First-principles data

crystal & space group & case & functional & result \\
\hline
Cu$_{2}$ZnAl & P4/mmm & - & r²SCAN & electrical resistivity at 300 K 5.1 μΩ·cm \\
MgFe$_{3}$Al$_{2}$Si$_{2}$N$_{8}$ & P$\bar{4}$ & - & r²SCAN & elastic shear modulus 99 GPa; Young modulus 253 GPa \\
Cs8AuTl6In5 & R-3c & - & r2SCAN+rVV10 & density 5.96 g cm⁻³; ΔE vs. competing phases -6 meV atom⁻¹; E$_{coh}$ per atom 2.15 eV/atom \\
ZnBe$_{2}$Se$_{3}$ & P3m1 & temperature: 300, grain: 20 & r²SCAN & c-axis lattice thermal conductivity at 300 K from the Boltzmann transport equation with r2SCAN 16.93 W/m·K \\
Nb15Si4N21 & P-6m2 & - & r²SCAN & density 6.93 g cm⁻³; ΔE vs. competing phases 40 meV atom⁻¹; E$_{coh}$ per atom 6.67 eV/atom; Fermi-level density of states 0.19 per eV per atom \\
HfOS (hafnium oxysulfide) & P2$_{1}$3 & - & r²SCAN & ε$_{elec}$ from r2SCAN 6.55 \\
KPt2S3 & R-3m & - & TASK & computed energy gap 1.64 eV \\
AcThZn$_{2}$SiAsO$_{2}$ & P4mm & - & HSE06 & formation energy per atom -1.87 eV/atom \\